Simulation summary

Compound, Symmetry, System, Method, Result
lithium gold aluminum arsenide Li2AuAlAs2, "Ibam, no. 72", -, r2SCAN+rVV10, volume 17.9 Å³ per atom
RuCd2H6, R-3, -, r2SCAN+rVV10, theoretical band gap 3.15 eV
sodium silver selenide Na3AgSe2, "P-4m2, no. 115", temperature: 300, "PET-MAD, anharmonic (SCPH), on a structure that the potential relaxed and DFT didn't", "lowest static frequency in the superlattice at 300 K by SCPH in a learned potential 31 cm⁻¹; static frequency of the softest mode that doubles the cell at 300 K by SCPH in a learned potential 31 cm⁻¹; static frequency of the lowest optical mode at Γ, if it's polar, at 300 K by SCPH in a learned potential 52 cm⁻¹; anharmonicity σ at 300 K by SCPH in a learned potential 0.37; vibrational free energy at 300 K by SCPH in a learned potential -43.1 meV per atom; temperature from which it is stable by SCPH in a learned potential 0.0 K"
KSeO2F, "Pc, no. 7", -, r2SCANh, theoretical band gap 3.98 eV
LiRhF4, P21/c, -, r2SCAN meta-GGA, volume 10.9 Å³ per atom
rubidium bismuth oxide RbBiO2, "C2/c, no. 15", -, r2SCAN meta-GGA, electron effective mass 0.87 electron masses
lithium scandium selenide LiScSe2, "Fd-3m, no. 227", -, G₀W₀@r2SCAN (with r2SCAN's spin-orbit coupling added), theoretical least direct gap by G0W0 with spin-orbit coupling 2.37 eV; theoretical excess of the least direct gap over the band gap by G0W0 with spin-orbit coupling 0.00 eV
sodium barium tin sulfide Na2BaSnS4, "I-42m, no. 121", -, r2SCAN meta-GGA, "electronic permittivity 4.22; lowest optical vibration at Γ 75 cm⁻¹; highest vibration at Γ, with the longitudinal shift 375 cm⁻¹"
Cu2IBr, "P3m1, no. 156", -, r2SCAN+D4, formation energy -0.23 eV per atom
sodium magnesium aluminum phosphide NaMg4AlP4, "C2/m, no. 12", no spin, r2SCAN meta-GGA, volume 20.2 Å³ per atom
CsLi5Sb2, R-3m, -, r2SCAN meta-GGA, density 3.50 g/cm³; cohesive energy 2.38 eV/atom
barium lanthanum tantalum oxide Ba2LaTaO6, "C2/m, no. 12", -, r2SCAN meta-GGA, magnetic moment 0.00 μB per atom
cesium zinc fluoride Cs2ZnF4, "I4/mmm, no. 139", -, r2SCAN meta-GGA, magnetic moment 0.00 μB per atom
lithium strontium phosphide Li4SrP2, "R-3m, no. 166", -, r2SCAN+rVV10, formation energy -0.96 eV per atom
Cs2ZnSiTe4, C2, -, r2SCAN with spin-orbit coupling, spin splitting at the valence edge in r2SCAN 47 meV; Rashba coefficient of the valence edge in r2SCAN 0.32 eV Å; share of the valence edge's spins on one axis in r2SCAN 58 %; overall share of the valence edge's spins on one axis in r2SCAN 54 %; spin splitting at the conduction edge in r2SCAN 27 meV
LiSbSe2, "R-3m, no. 166", -, r2SCAN meta-GGA, formation energy -0.70 eV per atom